First-principles data

At the HSE06 on r2SCAN geometries level, GaSb in No. 216 (under uniaxial strain perpendicular to (111), in-plane lattice parameters fixed) (remark: on a coarse k-mesh that may miss the band edges) shows an Eg at the highest stress reached with r2SCAN of 0.00 eV. Experiment gives Bi2Se3 (R-3m) a band gap of 0.27 eV (tetradymite, 298 K). At the r2SCAN+rVV10 level, Bi₂Se₃ in No. 166 (tetradymite-type) (remark: on a k-mesh that may miss the band edges) shows a calculated energy gap of 0.60 eV. At the r2SCAN level, cleavage through a sheet of Sb on N sites in the (10-10) plane of AlN in P63mc (wurtzite structure, 1.62 Sb per nm² or 1 per 4 primitive cells of the plane, neutral cell, cut between atomic planes 1.79 Å apart, with Al and N outermost on both sides, with Sb in the crystal before cleaving) (remark: on a k-mesh that may miss the band edges) shows a calculated electronic gap (incl. any defect levels) of 3.12 eV. According to HSE06 on r2SCAN geometries, InAs in F-43m (in shear on (111) along [11-2], other stresses relaxed) (remark: on a coarse k-mesh that may miss the band edges) has an Eg at the highest stress reached with r2SCAN of 0.35 eV. At the r2SCAN level, cleavage on the (01-11) plane of Al2O3 in R-3c (corundum-type structure, a corrugated cut whose sides interlock by 0.44 Å, with O outermost on both sides) (remark: this cut was chosen for its relaxed work, and a flat one may break fewer bonds; on a k-mesh that may miss the band edges) shows a calculated band-gap energy at an unrelaxed cleavage opening of 1.4 Å of 3.03 eV, a calculated band-gap energy at an unrelaxed cleavage opening of 1.9 Å of 2.09 eV, a calculated band-gap energy at an unrelaxed cleavage opening of 2.6 Å of 1.39 eV and a calculated band-gap energy at an unrelaxed cleavage opening of 3.6 Å of 1.06 eV. At the r2SCAN level, GeTe in No. 160 (polar rhombohedral structure, in uniaxial strain normal to (11-20), lateral lattice held) (remark: on a k-mesh that may miss the band edges; past the first instability in r2SCAN) shows a calculated band gap at 6% tensile strain of 0.35 eV, a calculated band gap at 9% tensile strain of 0.26 eV, a calculated band gap at 12% tensile strain of 0.20 eV, a calculated band gap at 15% tensile strain of 0.14 eV, a calculated band gap at 18% tensile strain of 0.10 eV and a calculated band gap at 21% tensile strain of 0.06 eV. According to r2SCAN, an ordered alloy with S on 1 of 16 Ge sites in Ge in Fd-3m (neutral Ge15S cell of symmetry F-43m, in shear on (111) along [11-2], other stresses relaxed) (remark: on a k-mesh that may miss the band edges) has a calculated E_LUMO − E_HOMO (shear strain = 31.5%, zero if carrier-doped by the guest) of 0.00 eV. At the r2SCAN+rVV10 level, cleavage on the (0001) plane of MoTe2 in P63/mmc (2H polytype, cut between atomic planes 3.52 Å apart, with Te outermost on both sides) (remark: on a k-mesh that may miss the band edges) shows a calculated band gap of the widely separated, unrelaxed cleaved halves of 1.03 eV. At the r2SCAN level, cleavage on the (100) plane of TeZn in No. 216 (cleaved between atomic layers 1.53 Å apart, one surface Zn-terminated and the other Te-terminated) (remark: on a k-mesh that may miss the band edges) shows a calculated band-gap energy at an unrelaxed cleavage opening of 0.15 Å of 1.69 eV, a calculated band-gap energy at an unrelaxed cleavage opening of 0.3 Å of 1.55 eV, a calculated band-gap energy at an unrelaxed cleavage opening of 0.45 Å of 1.36 eV, a calculated band-gap energy at an unrelaxed cleavage opening of 0.6 Å of 1.12 eV, a calculated band-gap energy at an unrelaxed cleavage opening of 0.8 Å of 0.75 eV and a calculated band-gap energy at an unrelaxed cleavage opening of 0.97 Å of 0.38 eV. At the r2SCAN+rVV10 level, cleavage on the (0001) plane of HfSe2 in P-3m1 (1T polytype, cut between atomic planes 3.10 Å apart, with Se outermost on both sides) (remark: on a k-mesh that may miss the band edges) shows a calculated band-gap energy at an unrelaxed cleavage opening of 1.05 Å of 0.81 eV, a calculated band-gap energy at an unrelaxed cleavage opening of 1.4 Å of 0.82 eV, a calculated band-gap energy at an unrelaxed cleavage opening of 1.9 Å of 0.82 eV, a calculated band-gap energy at an unrelaxed cleavage opening of 2.6 Å of 0.83 eV and a calculated band-gap energy at an unrelaxed cleavage opening of 3.6 Å of 0.83 eV. According to HSE06 on r2SCAN geometries, AsB in No. 216 (under uniaxial strain perpendicular to (110), in-plane lattice parameters fixed) (remark: on a coarse k-mesh that may miss the band edges) has an Eg at the highest stress reached with r2SCAN of 0.27 eV. At the HSE06 on r2SCAN+rVV10 geometries level, P in No. 64 (orthorhombic black phosphorus, a < c < b setting, relaxed uniaxial [100] tension) (remark: past the first instability in r2SCAN+rVV10; on a coarse k-mesh that may miss the band edges) shows an Eg at the r2SCAN+rVV10 peak stress of 0.00 eV.